Calculated properties

AlAs (F-43m, cubic), As substituting for Al at the Al core of a 30° Shockley partial, Burgers vector 1/6⟨112⟩, line along ⟨110⟩, glide plane (111), core structure: glide set, with its core atoms paired along the line, one defect per 16.1 Å of line by r²SCAN -> nearest-neighbor distance of As at the dislocation core, charge state +2 2.44 angstrom, Löwdin charge on As at the dislocation core in charge state +2 0.19 e, lowest-energy site to core center distance (q = +2) 0.6 angstrom, excess Voronoi cell volume in the defect-free core at its preferred segregation site (charge state +2) 0.9 %